First-principles data

* splitting of surface-bound NO into adsorbed nitrogen and oxygen atoms on Si-terminated TaSi2(10-12): harmonic transition-state theory on r²SCAN+rVV10//rev-vdW-DF2 (remark: the same calculation in rev-vdW-DF2 missed its lab check on barriers; the surface itself rearranges) 200 °C forward rate constant, log10(k/s⁻¹) 10.0, 300 °C forward rate constant, log10(k/s⁻¹) 10.5, 400 °C forward rate constant, log10(k/s⁻¹) 10.9, common logarithm of the rate constant of the back reaction in s⁻¹ per site, at 300 °C and unit coverages -20.1
* reaction WCl5* + SiCl3* → WCl4* + SiCl4* on the Si-terminated tetragonal WSi2(112) surface: harmonic transition-state theory on r²SCAN+rVV10//rev-vdW-DF2 (remark: the same calculation in rev-vdW-DF2 missed its lab check on barriers; the saddle is mainly another motion than the bond's breaking; a reactant or product has no intact minimum; further bonds break past the saddle) log10 of the forward rate coefficient in s⁻¹ per surface site at 200 °C, for unit coverages of the reactants -3.1, log10 of the forward rate coefficient in s⁻¹ per surface site at 300 °C, for unit coverages of the reactants -0.6, log10 of the forward rate coefficient in s⁻¹ per surface site at 400 °C, for unit coverages of the reactants 1.1
* bond-breaking step that turns adsorbed Hf(NH)Cl3 into adsorbed HfNCl3 plus hydrogen adatom on Hf/N-terminated HfN(100): harmonic transition-state theory on rev-vdW-DF2 (remark: this method missed its lab check on barriers; the program warned about an electronic state) 200 °C forward rate constant, log10(k/s⁻¹) -5.2, 300 °C forward rate constant, log10(k/s⁻¹) -2.1, 400 °C forward rate constant, log10(k/s⁻¹) 0.2, common logarithm of the rate constant of the back reaction in s⁻¹ per site, at 300 °C and unit coverages 0.6
* the reaction SiHI* → SiI* + H* on Si-terminated Mo3Si(110): harmonic transition-state theory on RPBE//rev-vdW-DF2 200 °C forward rate constant, log10(k/s⁻¹) 11.8, 300 °C forward rate constant, log10(k/s⁻¹) 12.0, 400 °C forward rate constant, log10(k/s⁻¹) 12.2